First-principles data

low-density a-InGaZnO$_{4}$ (ρ = 5.24 g/cm³), O atom (bonded to 2 In and 2 Zn; 3.51 Å from the defect) at interstitial H (charge -1; as a hydroxyl; nearest metals In at 2.6 Å, Zn at 2.6 Å, Ga at 3.0 Å, Ga at 3.0 Å and Ga at 3.1 Å) | LAK on r²SCAN geometries (remark: such values missed their lab check; a learned potential made the glass; metals trap two of the electrons, and in HSE06 such forms are almost never as stable as charge +1) | quadrupole coupling C_Q of ¹⁷O: -1.65 MHz